Q: What does r2SCAN give for S diffusion along the Σ9 (221)[1-10] symmetric tilt grain boundary in fcc Ag (remark: this method missed its lab check)?
A: The Em of the substitutional S–Ag vacancy pair along [1-10] is 0.25 eV, the Em of the substitutional S–Ag vacancy pair along [11-4] is 0.63 eV and the migration activation energy Em of interstitial(cy) S parallel to [1-10] is 0.38 eV.

Task: estimate the HSE06 on r2SCAN+rVV10 geometries result for rock salt-type Al0.75Sc0.25N:B (4.17% of cations) (stress-free, one quasi-random Al34Sc12B2N48 cell) (remark: this method missed its lab check).
Answer: calculated Eg (counting any defect levels) 3.08 eV

Task: estimate the r2SCAN+rVV10 result for SF4 adsorbed on bare NiSi(010), in the setting Pnma, whose b is the shortest axis (coverage 0.89 per nm², intact) (remark: the thin slab distorts; the surface is metastable, as it has a lower form; at best metastable, as a reacted form is lower in r2SCAN+rVV10).
Answer: min. d(S–Si), adsorbate S to surface Si 2.43 Å, min. d(F–Ni), adsorbate F to surface Ni 2.06 Å and largest adsorption-induced change in S-F bond length 0.207 Å

Task: estimate the r2SCAN ΔSCF on r2SCAN+rVV10 geometries result for a surface Ru atom (bonded to 9 Ru, and to Si of the adsorbate; level with the adsorbate-free surface's top heavy atom) beside reacted SiMe2Cl2 (split into C2H6ClSi (on Ru) and Cl (on Ru)) on bare (0001)-oriented ruthenium surface (coverage 0.99 per nm²) (remark: its lab check passed, but had no case like this; other products may be lower).
Answer: Ru 3d5/2 core-level binding energy (CLBE, Fermi-level reference, aligned to one measured peak) 279.61 eV, Ru 3d5/2 CLS relative to the substrate component -0.38 eV, initial-state component of the Ru 3d5/2 binding energy shift with respect to the substrate line -0.43 eV and final-state relaxation term in BE(Ru 3d5/2) − BE(substrate Ru 3d5/2) 0.05 eV

Q: What does r2SCAN give for tetragonal (P42/nmc) HfO2 with Y on 12.5% of the cation sites and compensating vacancies on 3.12% of the O sites (stress-free, one quasi-random Hf28Y4O62 cell) (remark: the same calculation in r2SCAN+rVV10 missed its lab check; the tetragonal cell is distorted, and is tetragonal only on average)?
A: The ΔE relative to the polar Pca2_1 phase is -3.7 meV per formula unit.

Task: estimate the RPBE on r2SCAN+rVV10 geometries result for isolated vanadium atom on a free-standing hexagonal BN monolayer with a single boron vacancy (remark: the same calculation in r2SCAN+rVV10 missed its lab check).
Answer: adsorption energy at the most stable site, relative to the isolated atom (positive = bound) 10.01 eV, saddle-point energy for permeation relative to the free atom -8.76 eV, ΔE at the most stable site, relative to an adatom on the defect-free sheet -9.73 eV and energy change from an adatom on the pristine sheet to the transition state for crossing the sheet -8.48 eV

Task: estimate the r2SCAN+rVV10 result for w-BeO with a 180° domain wall on (11-20) (the armchair inversion boundary, at +2% biaxial strain across the polar axis) (remark: not checked against measurements).
Answer: domain-wall energy 239.8 mJ/m², ΔE‡ for a one-step displacement of the whole domain wall, per wall area 269.7 mJ/m², zero-barrier field for rigid domain-wall motion at 0 K 32 MV/cm and change in polarization across the domain wall 237.6 μC cm⁻²

Q: What does r2SCAN+rVV10 give for the band of the Si-N stretch of NH bonded to Hf and Si (mixed with the motion of the slab's own bonds; bend of NH bonded to Hf and Si; one mode per cell) at the reacting site after the step N-H* + Hf(NEtMe)4 → N-Hf(NEtMe)3* + HNEtMe on α-cristobalite SiO2(101) slab bearing 4.9 NH2 per square nanometer of surface (1.6 nm² cell) (remark: not checked against measurements; one of several forms of this termination; the product may have lower forms)?
A: The per-cell infrared absorption intensity for light polarized normal to the surface is 160 km/mol.

Q: What does r2SCAN + T-matrix and Boltzmann transport give for substitutional Ge in diamond cubic silicon (Fd-3m, No. 227) (neutral, 1e20 defects/cm³) (remark: this method missed its lab check)?
A: The κph at 300 K for a 20 nm phonon-boundary scattering length is 14.6 W/m·K, the κph at 300 K for a 100 nm phonon-boundary scattering length is 30.5 W/m·K and the κph at 300 K for a 1000 nm phonon-boundary scattering length is 52.4 W/m·K.

Q: What does ωB97M-V//ωB97X-D3(BJ) give for the gas-phase dissociation Hf(MeCp)2Me⁺ → Hf(MeCp)Me + MeCp⁺ (remark: not checked against measurements; spin-contaminated; a ground state's spin is unsure)?
A: The dissociation energy at 0 K is 7.28 eV.

Q: What does PBEsol give for the fcc Cu(111) / about 5 Å of melt-quenched TaN / fcc Cu(111) junction (the lowest in energy of 3 small samples, listed from the bottom up, close-packed rows parallel, the two leads aligned) (remark: the same calculation in r2SCAN missed its lab check; a learned potential made the glass; the film has reacted with the leads)?
A: The lowest unrelaxed work of separation among the cuts is 2.87 J m-2, the relaxed work of separation at the weakest unrelaxed cut is 1.95 J m-2, the unrelaxed Wad, lower Cu/TaN is 3.51 J m-2 and the rigid work of separation between the TaN and the upper Cu is 2.87 J m-2.

Q: What does rev-vdW-DF2//r2SCAN+rVV10 give for the etch step (*Si)GeCl3 + *Si-Cl → *Si-*Si + GeCl4(g), where the two that stay were already bonded before the step (GeCl4 leaving, with a neighbour's Cl; once the site has reacted with 2 Cl2) on Si0.5Ge0.5(100)-(2×1) with its dimer atoms each bearing one Cl (at a site where one Ge atom starts bonded to Cl at 2.17, Cl at 2.17, Cl at 2.17, Si at 2.52 Å, 1.22 nm² cell) (remark: r2SCAN+rVV10 missed its lab check on desorption; includes the strain of a crowded layer; one random arrangement of the alloy)?
A: The ΔE_rxn (to separated products) is 0.21 eV and the desorption energy of the gaseous reaction product is 0.34 eV.